Computed values

Q: What does DFT-PBEsol give for monoclinic (P21/c) HfO2 with Zr on 25% of the cation sites, with the dopants filling adjacent cation planes in turn, normal to the polar phase's b axis (stress-free, Hf24Zr8O64 cell) (remark: not checked against measurements)?
A: The mean optical permittivity is 5.04.

Task: estimate the DFT (LDA) result for t-Hf0.5Zr0.5O2:Er (P42/nmc) with 6.25% Er on the cation sublattice and 1.56% charge-compensating V_O on the O sublattice (εxx = εyy = 0% referred to the polar phase's (111) plane, this phase's own lowest-energy orientation, one SQS realization, Hf15Zr15Er2O63) (remark: not checked against measurements).
Answer: mean optical permittivity 5.33

Q: What does DFT (LDA) give for polar orthorhombic (Pca21) Hf0.5Zr0.5O2 with Ga on 6.25% of the cation sites and F on 3.12% of the anion sites (stress-free, one quasi-random Hf15Zr15Ga2O62F2 cell) (remark: not checked against measurements)?
A: The mean optical permittivity is 5.21.

Q: What does DFT-PBEsol give for t-HfO2:Sc (P42/nmc) with 6.25% Sc on the cation sublattice and 1.56% charge-compensating V_O on the O sublattice (εxx = εyy = -1% referred to the polar phase's (111) plane, this phase's own lowest-energy orientation, one SQS realization, Hf30Sc2O63) (remark: not checked against measurements; the tetragonal cell is distorted, and is tetragonal only on average)?
A: The mean optical permittivity is 5.11.

Task: estimate the DFT-r2SCAN result for tetragonal (P42/nmc) HfO2 co-doped with 12.5 at.% In and 12.5 at.% Nb (cation basis) (no applied stress, one SQS realization with cell contents Hf24In4Nb4O64) (remark: not checked against measurements; the tetragonal cell is distorted, and is tetragonal only on average).
Answer: mean optical permittivity 4.82

Q: What does DFT-r2SCAN give for monoclinic (P21/c) HfO2 with Ce on 6.25% of the cation sites, with the dopants filling adjacent cation planes in turn, normal to the polar phase's b axis (stress-free, Hf30Ce2O64 cell) (remark: not checked against measurements)?
A: The mean optical permittivity is 4.68.

Q: What does DFT (LDA) give for tetragonal ZrO2:Si (P42/nmc, Si at 6.25% of cations) (εxx = εyy = +3% referred to the polar phase's (111) plane, this phase's own lowest-energy orientation, one SQS realization, Zr30Si2O64) (remark: not checked against measurements; the tetragonal cell is distorted, and is tetragonal only on average)?
A: The mean optical permittivity is 5.33.

Task: estimate the DFT-PBEsol result for HfO2:Sn (18.8 cat%) in the monoclinic P21/c phase (no applied stress, one SQS realization with cell contents Hf26Sn6O64) (remark: not checked against measurements).
Answer: mean optical permittivity 4.96

Q: What does DFT-r2SCAN give for polar orthorhombic (Pca21) ZrO2 with Gd on 12.5% of the cation sites and Nb on 12.5% of the cation sites (stress-free, one quasi-random Zr24Gd4Nb4O64 cell) (remark: not checked against measurements)?
A: The mean optical permittivity is 5.10.

Q: What does DFT (LDA) give for tetragonal (P42/nmc) Hf0.5Zr0.5O2 with Mg on 3.12% of the cation sites and compensating vacancies on 1.56% of the O sites (clamped to the polar phase's (001) plane at -3% biaxial strain, in its own lowest orientation, one quasi-random Zr16Hf15MgO63 cell) (remark: not checked against measurements)?
A: The mean optical permittivity is 5.34.

Q: What does r²SCAN+rVV10 give for monoclinic (P21/c) ZrO2 with La on 12.5% of the cation sites and compensating vacancies on 3.12% of the O sites, with the dopants filling adjacent cation planes in turn, normal to the polar phase's a axis (supercell of Zr28La4O62, σij = 0 for all components) (remark: not checked against measurements)?
A: The mean optical permittivity is 4.80.

Q: What does r²SCAN+rVV10 give for monoclinic (P21/c) ZrO2 with Se on 1.56% of the anion sites (supercell of Zr32O63Se, σij = 0 for all components) (remark: not checked against measurements)?
A: The mean optical permittivity is 5.07.

Q: What does r²SCAN+rVV10 give for (Lu, Ta) co-doped monoclinic HfO2 (P21/c) with 6.25% Lu and 6.25% Ta on the cation sites (no applied stress, one SQS realization with cell contents Hf28Lu2Ta2O64) (remark: not checked against measurements)?
A: The mean optical permittivity is 4.62.

Q: What does DFT-r2SCAN give for polar orthorhombic (Pca21) HfO2 with La on 6.25% of the cation sites, Gd on 6.25% of the cation sites and compensating vacancies on 3.12% of the O sites (stress-free, one quasi-random Hf28La2Gd2O62 cell) (remark: not checked against measurements)?
A: The mean optical permittivity is 4.62.

Task: estimate the DFT-HSE06 result for tetragonal (P42/nmc) HfO2 with Sn on 6.25% of the cation sites and uncompensated vacancies on 1.56% of the O sites (stress-free, one quasi-random Hf30Sn2O63 cell) (remark: not checked against measurements; the tetragonal cell is distorted, and is tetragonal only on average).
Answer: mean optical permittivity 4.49

Task: estimate the r²SCAN+rVV10 result for the polar Pca2₁ phase of ZrO2 with 6.25 cat.% Gd and F on 3.12% of anion sites (no applied stress, one SQS realization with cell contents Zr30Gd2O62F2) (remark: not checked against measurements).
Answer: mean optical permittivity 4.94

Q: What does DFT (LDA) give for tetragonal (P42/nmc) ZrO2 with Gd on 6.25% of the cation sites and compensating vacancies on 1.56% of the O sites (clamped to the polar phase's (001) plane at +1% biaxial strain, in its own lowest orientation, one quasi-random Zr30Gd2O63 cell) (remark: not checked against measurements)?
A: The mean optical permittivity is 5.45.

Task: estimate the r²SCAN+rVV10 result for t-HfO2:Al (P42/nmc) with 6.25% Al on the cation sublattice and 1.56% charge-compensating V_O on the O sublattice (εxx = εyy = -2% referred to the polar phase's (001) plane, this phase's own lowest-energy orientation, one SQS realization, Hf30Al2O63) (remark: not checked against measurements; the tetragonal cell is distorted, and is tetragonal only on average).
Answer: mean optical permittivity 4.63

Task: estimate the r²SCAN+rVV10 result for polar orthorhombic (Pca21) ZrO2 with Ca on 6.25% of the cation sites and compensating vacancies on 3.12% of the O sites (stress-free, one quasi-random Zr30Ca2O62 cell) (remark: not checked against measurements; the polar phase is strongly distorted).
Answer: mean optical permittivity 4.92

Q: What does DFT-PBEsol give for t-ZrO2:Lu (P42/nmc) with 6.25% Lu on the cation sublattice and 1.56% charge-compensating V_O on the O sublattice (εxx = εyy = -2% referred to the polar phase's (111) plane, this phase's own lowest-energy orientation, one SQS realization, Zr30Lu2O63) (remark: not checked against measurements)?
A: The mean optical permittivity is 5.49.

Q: What does DFT-HSE06 give for tetragonal (P42/nmc) HfO2 with Al on 12.5% of the cation sites and compensating vacancies on 3.12% of the O sites, with the dopants filling adjacent cation planes in turn, normal to the polar phase's b axis (stress-free, Hf28Al4O62 cell) (remark: not checked against measurements; the tetragonal cell is distorted, and is tetragonal only on average)?
A: The mean optical permittivity is 4.27.

Task: estimate the r²SCAN+rVV10 result for Pca2_1 ZrO2:(Gd,Si) with 6.25% Gd and 3.12% Si on the cation sublattice and 1.56% charge-compensating V_O on the O sublattice (no applied stress, one SQS realization with cell contents Zr29Gd2SiO63) (remark: not checked against measurements).
Answer: mean optical permittivity 4.92

Q: What does DFT-r2SCAN give for t-Hf0.5Zr0.5O2:Ba (P42/nmc) with 3.12% Ba on the cation sublattice and 1.56% charge-compensating V_O on the O sublattice (εxx = εyy = -1% referred to the polar phase's (001) plane, this phase's own lowest-energy orientation, one SQS realization, Zr16Hf15BaO63) (remark: not checked against measurements; the tetragonal cell is distorted, and is tetragonal only on average)?
A: The mean optical permittivity is 4.87.

Q: What does DFT-r2SCAN give for polar orthorhombic (Pca21) ZrO2 with Ga on 12.5% of the cation sites and compensating vacancies on 3.12% of the O sites ((001)-oriented film at 0% biaxial strain, single Zr28Ga4O62 special quasirandom structure) (remark: not checked against measurements; the polar phase is strongly distorted)?
A: The mean optical permittivity is 4.84.